Simulation summary

According to r2SCAN, the (1 0 0) facet of orthorhombic CuO2Sr (slab thickness = 3.6 Å) has a density of states within about 0.2 eV of the Fermi energy of 0.267 states/eV per atom.

According to LDA, CdCsLiTe2 in I-4m2 has a V/N of 31.1 Å³/atom.

According to PBEsol, Pt-site Ni (next to 2 Cu and 10 Pt) in CuPt8 in I4/mmm (Ni doping level: 12.5%) (remark: doubtful) has a total spin moment ms of the cell of 0.824 μ_B.

At the r2SCAN level, O-site P in perovskite KO3Ta (1 out of 24) shows a total spin moment ms of the cell of 1 μ_B and a maximum local spin moment of 0.485 μ_B.

According to HSEsol, Hf4PdCu in P4/mmm has a calculated band gap of 0.00 eV.

At the SG4 level, P-site As (site 1 of 2) in La5P4S in C2/m (1 out of 12) shows a density of states within about 0.4 eV of the Fermi energy of 0.241 states/eV per atom.

According to r2SCAN, Ba4MnNi3As4N2 in P1 (remark: doubtful) has a net spin moment of 0.20 μB/atom.

According to HSE06, a neutral Te vacancy in PdBiTe in P213 (24-atom cell, from the pure elements) (remark: doubtful: it includes the strain energy of another functional's geometry) has a defect formation energy of 1.94 eV.